First-principles data

Formula; System; Functional; Remark; Result
pristine cobalt (0001) substrate; "Br atom (bonded to 3 Co of the surface; one of 3 alike) of reacted SiBr4 (split into BrSi (on Co) and 3 × Br (on Co)), 1.19 nm⁻² coverage"; r²SCAN ΔSCF on r²SCAN+rVV10 geometries; "its lab check passed, but had no case like this; other products may be lower"; core-level Br 3d5/2 binding energy (from the Fermi level, calibrated to one measured line) 68.96 eV
bare alpha-Al2O3 (0001); "Br atom (bonded to Ti, and to Al of the surface; Br-Ti 2.63 Å, Br-surface Al 2.41 Å) of intact adsorbed TiBr4, 0.73 nm⁻² coverage"; r²SCAN ΔSCF on r²SCAN+rVV10 geometries; "its lab check passed, but had no case like this; partly dissociated, with a bond stretched by over 18%"; core-level Br 3d5/2 binding energy (from the vacuum level of the adsorbate-free surface, calibrated to one measured line) 74.91 eV
SiO2 on Si3N4; "added Br atom (bonded to 1 Si at 2.20 Å; 3.1 Å into the amorphous Si3N4 from the interface) at a Si dangling bond (backed by three N) with added Br (charge 0; 2.6 Å into the amorphous Si3N4 from the interface) in a stack"; PBEsol ΔSCF on HSE06 geometries; "atoms' shifts narrowly missed their lab check; one small model of the interface"; core-level Br 3d5/2 binding energy (from the valence band maximum of amorphous Si3N4, calibrated to one measured line) 69.10 eV
uncovered (111) face of CoSi2 with a terminal silicon–cobalt–silicon trilayer; "Br atom (in Br3Ti; bonded to Ti, and to Si of the surface; one of 2 alike) of reacted TiBr4 (split into Br3Ti (on Co and Si) and Br (on Co and Si)), 0.91 nm⁻² coverage"; PBEsol ΔSCF on r²SCAN+rVV10 geometries; "its lab check passed, but had no case like this; other products may be lower"; core-level Br 3d5/2 binding energy (from the Fermi level, calibrated to one measured line) 68.88 eV